Simulation summary

At the r2SCAN + Boltzmann transport with a constant mean free path level, CaPtSb in Pnma (structure optimized with r2SCAN, axes chosen so that c > a > b) (remark: not checked against measurements) shows a three-axis-averaged transverse orbital Δρ/ρ(0) at Bℓ = 100 T nm (ℓ the mean free path) of 2.0 %, a three-axis-averaged transverse orbital Δρ/ρ(0) at Bℓ = 1000 T nm (ℓ the mean free path) of 47 %, a longitudinal orbital MR ratio [ρ(B) − ρ(0)]/ρ(0) at Bℓ = 100 T nm, three-axis mean of 0.97 % and a longitudinal orbital MR ratio [ρ(B) − ρ(0)]/ρ(0) at Bℓ = 1000 T nm, three-axis mean of 22 %.
At the r2SCAN + spin-orbit coupling + Boltzmann transport with a constant mean free path level, LuAgSn in P6$_{3}$mc (r2SCAN-optimized geometry) (remark: not checked against measurements) shows a three-axis-averaged transverse orbital Δρ/ρ(0) at Bℓ = 100 T nm (ℓ the mean free path) of 0.99 %, a three-axis-averaged transverse orbital Δρ/ρ(0) at Bℓ = 1000 T nm (ℓ the mean free path) of 67 %, a longitudinal orbital MR ratio [ρ(B) − ρ(0)]/ρ(0) at Bℓ = 100 T nm, three-axis mean of 0.14 % and a longitudinal orbital MR ratio [ρ(B) − ρ(0)]/ρ(0) at Bℓ = 1000 T nm, three-axis mean of 4.9 %.
According to LAK + Boltzmann transport with a constant mean free path, Zr5Sn3 in P63/mcm (r2SCAN structure) (remark: not checked against measurements) has a three-axis-averaged transverse orbital Δρ/ρ(0) at Bℓ = 100 T nm (ℓ the mean free path) of 1.8 %, a three-axis-averaged transverse orbital Δρ/ρ(0) at Bℓ = 1000 T nm (ℓ the mean free path) of 44 %, a longitudinal orbital MR ratio [ρ(B) − ρ(0)]/ρ(0) at Bℓ = 100 T nm, three-axis mean of 0.71 % and a longitudinal orbital MR ratio [ρ(B) − ρ(0)]/ρ(0) at Bℓ = 1000 T nm, three-axis mean of 14 %.
According to PBEsol + Boltzmann transport with a constant mean free path, NbRh in P2/m (structure optimized with r2SCAN, axes chosen so that c > a > b) (remark: not checked against measurements; the lattice has imaginary phonons at 295 K in one or more functionals) has a three-axis-averaged transverse orbital Δρ/ρ(0) at Bℓ = 100 T nm (ℓ the mean free path) of 2.1 %, a three-axis-averaged transverse orbital Δρ/ρ(0) at Bℓ = 1000 T nm (ℓ the mean free path) of 50 %, a longitudinal orbital MR ratio [ρ(B) − ρ(0)]/ρ(0) at Bℓ = 100 T nm, three-axis mean of 0.79 % and a longitudinal orbital MR ratio [ρ(B) − ρ(0)]/ρ(0) at Bℓ = 1000 T nm, three-axis mean of 17 %.
According to r2SCAN + spin-orbit coupling + Boltzmann transport with a constant mean free path, ZrTi$_{2}$Ni$_{9}$ in R-3m (r2SCAN-optimized geometry) (remark: not checked against measurements) has a three-axis-averaged transverse orbital Δρ/ρ(0) at Bℓ = 100 T nm (ℓ the mean free path) of 1.1 %, a three-axis-averaged transverse orbital Δρ/ρ(0) at Bℓ = 1000 T nm (ℓ the mean free path) of 42 %, a longitudinal orbital MR ratio [ρ(B) − ρ(0)]/ρ(0) at Bℓ = 100 T nm, three-axis mean of 0.41 % and a longitudinal orbital MR ratio [ρ(B) − ρ(0)]/ρ(0) at Bℓ = 1000 T nm, three-axis mean of 11 %.
At the r2SCAN + spin-orbit coupling + Boltzmann transport with a constant mean free path level, LiRh2Ge in Fm-3m (r2SCAN structure) (remark: not checked against measurements) shows a three-axis-averaged transverse orbital Δρ/ρ(0) at Bℓ = 100 T nm (ℓ the mean free path) of 0.28 %, a three-axis-averaged transverse orbital Δρ/ρ(0) at Bℓ = 1000 T nm (ℓ the mean free path) of 14 %, a longitudinal orbital MR ratio [ρ(B) − ρ(0)]/ρ(0) at Bℓ = 100 T nm, three-axis mean of 0.065 % and a longitudinal orbital MR ratio [ρ(B) − ρ(0)]/ρ(0) at Bℓ = 1000 T nm, three-axis mean of 2.1 %.
At the PBEsol + Boltzmann transport with a constant mean free path level, TiIrGe in Pnma (structure optimized with r2SCAN, axes chosen so that c > a > b) (remark: not checked against measurements) shows a three-axis-averaged transverse orbital Δρ/ρ(0) at Bℓ = 100 T nm (ℓ the mean free path) of 0.98 %, a three-axis-averaged transverse orbital Δρ/ρ(0) at Bℓ = 1000 T nm (ℓ the mean free path) of 35 %, a longitudinal orbital MR ratio [ρ(B) − ρ(0)]/ρ(0) at Bℓ = 100 T nm, three-axis mean of 0.68 % and a longitudinal orbital MR ratio [ρ(B) − ρ(0)]/ρ(0) at Bℓ = 1000 T nm, three-axis mean of 18 %.
At the r2SCAN + spin-orbit coupling + Boltzmann transport with a constant mean free path level, CaSn in Cmcm (r²SCAN geometry, c < a < b setting) (remark: not checked against measurements) shows a three-axis-averaged transverse orbital Δρ/ρ(0) at Bℓ = 100 T nm (ℓ the mean free path) of 0.97 %, a three-axis-averaged transverse orbital Δρ/ρ(0) at Bℓ = 1000 T nm (ℓ the mean free path) of 30 %, a longitudinal orbital MR ratio [ρ(B) − ρ(0)]/ρ(0) at Bℓ = 100 T nm, three-axis mean of 0.13 % and a longitudinal orbital MR ratio [ρ(B) − ρ(0)]/ρ(0) at Bℓ = 1000 T nm, three-axis mean of 3.5 %.